First-principles data

Within r2SCAN-D4//ωB97X-D3(BJ), the dissociation of RuI(CO)3 into Ru(CO)3 and I in the gas phase (remark: not checked against measurements) is found to have a 0 K bond dissociation energy of 2.47 eV. Within CCSD(T)//ωB97X-D3(BJ), the dissociation of BH2 into BH and H in the gas phase (remark: not checked against measurements) is found to have a 0 K bond dissociation energy of 3.39 eV. the gas-phase dissociation ZrCl3(OEt) → ZrCl3 + OEt was studied in B2GP-PLYP-D3(BJ)//ωB97X-D3(BJ) (remark: not checked against measurements; a structure keeps a stray imaginary mode), where its 0 K bond dissociation energy equals 5.14 eV. Within B2GP-PLYP-D3(BJ)//ωB97X-D3(BJ), the gas-phase dissociation SiMe2(SiH3) → SiMe2 + SiH3 (remark: not checked against measurements) is found to have a 0 K bond dissociation energy of 2.32 eV. the gas-phase dissociation Zn(allyl)Cl → Zn(allyl) + Cl was studied in ωB97M-V//ωB97X-D3(BJ) (remark: not checked against measurements), where its 0 K bond dissociation energy equals 4.58 eV. Within CCSD(T)//ωB97X-D3(BJ), the gas-phase dissociation Si(nPr)(OMe) → Si(OMe) + nPr (remark: not checked against measurements) is found to have a 0 K bond dissociation energy of 2.99 eV. Within r2SCAN-D4//ωB97X-D3(BJ), the gas-phase dissociation TaCl5(AsH3) → TaCl5 + AsH3 (remark: not checked against measurements) is found to have a 0 K bond dissociation energy of 0.42 eV. Within r2SCAN-D4//ωB97X-D3(BJ), the gas-phase dissociation SeMe(SH) → Se(SH) + CH3 (remark: not checked against measurements) is found to have a 0 K bond dissociation energy of 2.14 eV. the gas-phase dissociation ZnHMe → ZnMe + H was studied in CCSD(T)//ωB97X-D3(BJ) (remark: not checked against measurements), where its 0 K bond dissociation energy equals 3.41 eV. the gas-phase dissociation LaMe2 → LaMe + CH3 was studied in CCSD(T)//ωB97X-D3(BJ) (remark: not checked against measurements), where its 0 K bond dissociation energy equals 2.39 eV. the gas-phase dissociation WCp(CO)(NO) → WCp(NO) + CO was studied in r2SCAN-D4//ωB97X-D3(BJ) (remark: not checked against measurements; the double hybrid and the other functionals disagree; a ground state's spin is unsure), where its 0 K bond dissociation energy equals 2.69 eV. the gas-phase dissociation tBuBr → CH3CBr(CH2)CH3 + H (parent molecule: tert-butyl bromide) was studied in r2SCAN-D4//ωB97X-D3(BJ) (remark: not checked against measurements), where its 0 K bond dissociation energy equals 3.97 eV.